Simulation summary

Crystal; Symmetry; System; Theory; Result
NaCu₅Cd₂Ga₄(001) surface; P4/mbm; slab: large; the study of adsorption in BEEF-vdW (on RPBE's structures); standard deviation of the hydrogen adsorption energy over the BEEF-vdW ensemble 0.12 eV
ordered Na₁.₈₇₅Li₀.₁₂₅RhF₆(101̄1) surface; P3; -; r²SCAN; specific surface energy 0.31 J m⁻²
ordered Cd₀.₇₅Zn₀.₂₅S; P4̄3m; -; r²SCAN; bulk modulus K 64 GPa
ordered RbNa₀.₂₅Li₀.₇₅O; Cm; -; r2SCAN+rVV10; bulk modulus K 35 GPa
HfNi₄Cd; F4̄3m; -; r²SCAN; "mass per unit volume 11.07 g/cc; decomposition energy (negative if stable) 6 meV/atom; energy of cohesion 4.68 eV atom⁻¹; electronic DOS g(E_F) 0.70 per eV per atom"
InGeSe₃; P3̄1m; -; r2SCAN+rVV10; surface selenium vacancy formation energy 1.38 eV
HfZnGa₂; P4/mmm; -; r²SCAN; formation enthalpy -0.42 eV atom⁻¹
BeTe; Pnnm; -; r2SCAN+rVV10; formation enthalpy -0.38 eV atom⁻¹